First-principles data

compound	symmetry	case	theory	result
CuAu2AsTe4	I-42m	-	r2SCAN+SOC	density of states within about 0.2 eV of the Fermi level 0.413 states/eV per atom
SrAg2GaSn	I4mm	constrained to the SrAg2GaGe lattice	vdW-DF-cx	density of states within about 0.2 eV of the Fermi level 0.388 states/eV per atom
InZnGaAl2	I4mm	-	HSE06 hybrid DFT	density of states within about 0.2 eV of the Fermi level 0.300 states/eV per atom
Ba2CuAuO4	P4/mmm	-	HISS	density of states within about 0.2 eV of the Fermi level 0.319 states/eV per atom; largest spin moment on one atom 0.643 μB